Within DFT (r2SCAN), Sr3PdIrO6 [C2/c, No. 15] is found to have a magnetic moment per atom of 0.00 Bohr magnetons per atom. Within DFT (r2SCAN), ScMn6Ge6 [Immm, No. 71] is found to have a magnetic moment per atom of 0.99 Bohr magnetons per atom. C34H32CoN6O6 [P-1] was studied in r²SCAN+rVV10, where its magnetic moment per atom equals 0.04 Bohr magnetons per atom. Np2NCl3 [C2/m] was studied in DFT (r2SCAN), where its magnetic moment per atom equals 0.00 Bohr magnetons per atom. BaRuOF4 [Pbcm, No. 57] was studied in DFT (r2SCAN), where its magnetic moment per atom equals 0.00 Bohr magnetons per atom. SrCuPuSe4 [P21/m] was studied in DFT (r2SCAN), where its magnetic moment per atom equals 0.63 Bohr magnetons per atom. Within DFT (r2SCAN), Ru5Si3 [Cm] is found to have a magnetic moment per atom of 0.02 Bohr magnetons per atom. Within r²SCAN+U, Mg30NiMnO32 [P4/mmm] is found to have a magnetic moment per atom of 0.05 Bohr magnetons per atom. Within r²SCAN+U, SrZnNiF6 [P-31c, No. 163] is found to have a magnetic moment per atom of 0.22 Bohr magnetons per atom. BaFe2Al9 [P6/mmm, No. 191] was studied in DFT (r2SCAN), where its magnetic moment per atom equals 0.00 Bohr magnetons per atom. Within DFT (r2SCAN), TaFe6P4 [P-6m2] is found to have a magnetic moment per atom of 0.00 Bohr magnetons per atom. Within DFT (r2SCAN), LaYSc2 [Amm2, No. 38] is found to have a magnetic moment per atom of 0.00 Bohr magnetons per atom. CeIrSn [P-62m, No. 189] was studied in DFT (r2SCAN), where its magnetic moment per atom equals 0.00 Bohr magnetons per atom. Within DFT (r2SCAN), Ti4Ni3Pd2 [C2/m, No. 12] is found to have a magnetic moment per atom of 0.28 Bohr magnetons per atom. Within DFT (r2SCAN), Sc2FeRu4RhB2 [P4/mbm, No. 127] is found to have a magnetic moment per atom of 0.00 Bohr magnetons per atom. Within DFT (r2SCAN), V4RuIr3 [Pmc21] is found to have a magnetic moment per atom of 0.00 Bohr magnetons per atom. Within DFT (r2SCAN), La4RhGe3 [Pmm2, No. 25] is found to have a magnetic moment per atom of 0.10 Bohr magnetons per atom. Within DFT (r2SCAN), ThCoGeN [P4/nmm, No. 129] is found to have a magnetic moment per atom of 0.00 Bohr magnetons per atom. Within r²SCAN+U, Bi2NiSbO8 [Cmmm, No. 65] is found to have a magnetic moment per atom of 0.00 Bohr magnetons per atom. GaTi2V2S8 [Imm2] was studied in DFT (r2SCAN), where its magnetic moment per atom equals 0.00 Bohr magnetons per atom. CaCrIn5 [P4/mmm] was studied in DFT (r2SCAN), where its magnetic moment per atom equals 0.51 Bohr magnetons per atom. Within DFT (r2SCAN), La4IrO7 [C2/m, No. 12] is found to have a magnetic moment per atom of 0.03 Bohr magnetons per atom. Y2FeAl8 [P4/mmm, No. 123] was studied in DFT (r2SCAN), where its magnetic moment per atom equals 0.00 Bohr magnetons per atom. Within r²SCAN+U, Sc2V2O7 [P-1] is found to have a magnetic moment per atom of 0.18 Bohr magnetons per atom. CoSbO2I [P2_1/m, No. 11] was studied in r²SCAN+U+rVV10, where its magnetic moment per atom equals 0.00 Bohr magnetons per atom. K2PbPuCl8 [P2/m, No. 10] was studied in r²SCAN+U, where its magnetic moment per atom equals 0.33 Bohr magnetons per atom. Ti4MnIr3 [I4/mmm, No. 139] was studied in DFT (r2SCAN), where its magnetic moment per atom equals 0.00 Bohr magnetons per atom. Hf2Zr8MnSb5 [I422, No. 97] was studied in DFT (r2SCAN), where its magnetic moment per atom equals 0.00 Bohr magnetons per atom. Within DFT (r2SCAN), Sr8Ir2In [C2/m, No. 12] is found to have a magnetic moment per atom of 0.07 Bohr magnetons per atom. Mn2OF3 [Imma, No. 74] was studied in r²SCAN+U, where its magnetic moment per atom equals 1.50 Bohr magnetons per atom. LiMnCr2F8 [Cmm2, No. 35] was studied in r²SCAN+U, where its magnetic moment per atom equals 0.17 Bohr magnetons per atom. Within DFT (r2SCAN), Sc3Te [Cmcm, No. 63] is found to have a magnetic moment per atom of 0.25 Bohr magnetons per atom.